First-principles data

MAX-phase Ti2AlN(0001) grown on cubic C(111) was studied in r²SCAN+rVV10, where its shortest distance across equals 2.09 Å.
β-Al0.25Ga1.75O3/β-In0.25Ga1.75O3 on β-Ga2O3(−201) was studied in a dielectric-dependent hybrid with spin–orbit coupling, where its electron barrier from the first layer into the second equals -0.208 eV, its calculated first layer's gap equals 5.25 eV and its calculated second layer's gap equals 4.87 eV.
the fcc Ag(111)/orthorhombic BaB2Se6(001) interface was studied in r²SCAN+rVV10 with HSE06 band edges (remark: this method failed a lab check: a barrier's change between two metals on one substrate), where its electron barrier equals 1.21 eV and its hole barrier equals 1.39 eV.
Within r²SCAN+rVV10, cubic Ca(100) grown on orthorhombic AgCuS(010), lattice match 3 is found to have a shortest distance across of 2.73 Å and an interface dipole of -1.77 eV.
F-43m InP(110) on Cmcm InBr(010) was studied in r²SCAN+rVV10, where its work of separation equals 0.457 J/m², its shortest distance across equals 2.61 Å and its interface dipole equals 0.724 eV.
Within HSE06 with spin–orbit coupling, the interface of Zn0.8125Mg0.1875Se with Ge on Ge(110) (remark: this method failed a lab check: barrier for electrons) is found to have an electron barrier from the first layer into the second of -0.0936 eV.
tetragonal WO3(001) deposited on tetragonal Ba4Sb2O(001) was studied in r²SCAN+rVV10 with HSE06 band edges, where its valence offset (film less substrate) equals -2.67 eV and its conduction offset (film less substrate) equals -1.96 eV.
Within r²SCAN+rVV10, P63mc GaN(10-10) on I4/mmm Ba4As2O(001) is found to have a work of separation of 1.70 J/m², a shortest distance across of 2.46 Å and an interface dipole of 2.27 eV.
Within r²SCAN+rVV10, trigonal Sb2Te(0001) grown on rhombohedral RbPrSe2(0001) is found to have a shortest distance across of 3.81 Å and an interface dipole of 2.41 eV.
the amorphous Ca0.6Zr0.4O1.4/GaN interface was studied in r²SCAN (remark: a learned potential made the glass), where its insulator density equals 3.77 g/cm³ and its insulator's optical permittivity equals 3.54.
Within r²SCAN+rVV10, fcc Al(111) grown on tetragonal MoSi2(101), lattice match 3 is found to have a work of separation of 2.36 J/m², a shortest distance across of 2.43 Å and a contact potential of -1.08 eV.
Within r²SCAN+rVV10, Na(110) on NaTaO3(120) (orthorhombic perovskite structure) (remark: this method failed a lab check: a work of adhesion's change between two substrates) is found to have a work of separation of 0.640 J/m², a work of adhesion (at most twice the metal's surface energy) of 0.526 J/m² and a contact angle of 0 degrees.
fcc Al(111) grown on α-BiTaO4(010) was studied in r²SCAN+rVV10 (remark: this method failed a lab check: work of separation), where its work of separation equals 0.829 J/m².
Within r²SCAN+rVV10, C2/m As2Te3(201) on F-43m CdSe(110) is found to have a work of separation of 0.255 J/m², a shortest distance across of 3.00 Å and an interface dipole of -0.488 eV.
VTi3C4 in R-3m, #166 was studied in r²SCAN, where its formation energy equals -0.88 eV/atom.
Within r²SCAN+rVV10, rutile IrO2(100) grown on perovskite YCrO3(100), lattice match 2 (remark: this method failed a lab check: work of separation) is found to have a work of separation of 3.14 J/m².